First-principles data

Calculations on ZnBeTe₂ [I4̄2d] with DFT (PBEsol) yield an enthalpy of formation of -0.37 eV/atom.
With SevenNet-l3i5+D3(BJ) (machine-learned potential), we obtain for lithium hafnium chloride [R3̄] an enthalpy of formation of -1.99 eV/atom.
Calculations on Ga2Te3 [Cc] with HSE06 hybrid DFT yield an enthalpy of formation of -0.42 eV/atom. In the lab, Ga2Te3 (α, F-43m) shows a formation enthalpy of -239 kJ/mol.
With DFT-LDA, we obtain for TiN [P-62m] an enthalpy of formation of -1.74 eV/atom. Measurements on TiN (cubic, Fm-3m) find a formation enthalpy of -338 kJ/mol (298 K).